Task: estimate the r2SCAN meta-GGA result for F_O in low-density a-InGaZnO4 (5.24 g/cm³) (Q = +1, fluoride ion, CN = 2, r(Ga–F) = 1.92/1.94 Å) (remark: a learned potential made the glass).
Answer: highest harmonic wavenumber of the defect's atoms, with the host held 452 cm-1 and Bader charge of that F -0.79 e